First-principles data

compound; space group; case; theory; remark; result; measured
ordered Hf0.5Ti0.5Ga2; I-4m2; neutral gallium vacancy (V_Ga) (next to 6 Ga, 4 Hf and 2 Ti), 24-atom simulation cell, with respect to the elemental phases; SevenNet-0 (machine-learned potential); -; ΔEf 1.6 eV; -
divanadium pentoxide (V2O5); Pnma; oxygen-site chlorine (Cl_O) (site 2 of 4), 1 of 20 replaced; GGA-PBE; doubtful; maximum site-projected spin moment 0.780 μB; -
SnSSe; Cm; tin-site bismuth (Bi_Sn) (next to 3 S and 3 Se), 12.5% Bi-doped; PBE+D3(BJ); -; "a-axis lattice constant 13.10 angstrom; cell parameter along the b axis 7.562 angstrom; c-axis lattice parameter 5.910 angstrom; average bond length at the dopant site (6 nearest neighbors) 2.782 angstrom; volume change per atom 1.298 %"; -
Cd2HgZn3Te6; P3m1; neutral cadmium vacancy (V_Cd) (site 2 of 2), 36-atom simulation cell, with respect to the elemental phases; PET-OMat-S (machine-learned potential); -; ΔEf 2.0 eV; -
Zn2In2S5; P63mc; -; PBE+D3(BJ); -; "a-axis lattice constant 3.872 angstrom; c-axis lattice parameter 30.25 angstrom; crystal density 4.403 g/cm^3; average nearest-neighbor distance ⟨dNN⟩ 2.387 angstrom; average interlayer distance d 15.12 angstrom"; a = 3.85, c = 30.85 Å (IIa, 300 K)
rutile hafnium(IV) oxide(100) surface; -; 12.0 Å slab; r²SCAN; -; E_surf 1.5 J m⁻²; -
Fe7Co4Ni3; P4/mmm; -; GGA-PBE; -; "DOS near EF (about ±0.4 eV) 1.046 states/eV per atom; spin polarization P close to the Fermi level -69.65 %; maximum site-projected spin moment 2.707 μB"; -
Ge2Si5C; I-4; neutral germanium-on-silicon antisite (Ge_Si) (next to 1 C), 32-site supercell; HSE06@PBE; -; "theoretical largest energy gap near the Fermi level 0.851 eV; theoretical HOMO-LUMO gap 0.851 eV"; -
LuTlPI; -; iodine-site sulfur (S_I) in a sheet, 25% S-doped; GGA-PBEsol; doubtful; "total spin magnetic moment of the cell 0.748 μB; maximum site-projected spin moment 0.097 μB"; -
Al7BSb4As4; Pm; -; r²SCAN; -; "average distance from B to its 4 nearest neighbors 2.290 angstrom; average distance from Al to its 4 nearest neighbors 2.571 angstrom"; -
Ga2GeSiO7; Cm; (010) surface, 4.1 Å film; PBE+D3(BJ); -; E_surf 1.9 J m⁻²; -
ZrTiSe2S2; P3m1; -; GFN1-xTB (tight binding); -; DOS near EF (about ±0.4 eV) 0.637 states/eV per atom; -
ordered In0.5Ga0.5Se; P-3m1; 2D sheet, thickness of 2 layers; revPBE+D3(BJ); -; ionization energy 5.2 eV; -
In2GaN3; P3m1; indium-site cadmium (Cd_In) (site 4 of 4), 1 of 12 replaced; r²SCAN; doubtful: it includes the strain energy of another functional's geometry; substitution energy 2.4 eV; -
Cu3HfSb2; P4mm; -; GGA-PBE; -; DOS near EF (about ±0.4 eV) 0.378 states/eV per atom; -
Co2Cu; P-3m1; (10-10) surface, 4.3 Å film; MACE-MPA-0 (machine-learned potential); -; E_surf 2.2 J m⁻²; -